First-principles data

Task: estimate the r2SCAN on HSE06 geometries result for Sn on Si's site next to a vacancy of O in α-quartz SiO2 in P3221 (charge +1, spin 1/2, about C1 symmetry, nucleus: Sn with 3 O at 1.93 to 1.95 Å, part of the defect and with the most spin) (remark: this charge is never the stable one; the isotropic part lacks core polarization).
Answer: Fermi contact term of the ¹¹⁹Sn hyperfine interaction -13605 MHz and ¹¹⁹Sn dipolar hyperfine coupling T (A∥ = a<sub>iso</sub> + 2T) -343 MHz